Within DFT-PBEsol, Ni_Co in CoCuSi₄ (R3̄m) (1 in every 4 substituted) is found to have a density of states within about 0.4 eV of the Fermi level of 0.295 states/eV per atom.